First-principles data

Calculations on the band of the symmetric C-H stretch of CH3 bonded to C (mixed with the symmetric C-H stretch of CH2 bonded to C and O; one mode per cell) at the reacting site after the step O-H* + SiMe3(OEt) → O-SiMe2(OEt)* + CH4 on amorphous SiO2 with 4.1 OH per nm² (1.5 nm² cell) with PBEsol (remark: one small patch, and a learned potential made the glass; the product may have lower forms) yield an average bond length for the stretching mode of 1.103 Å.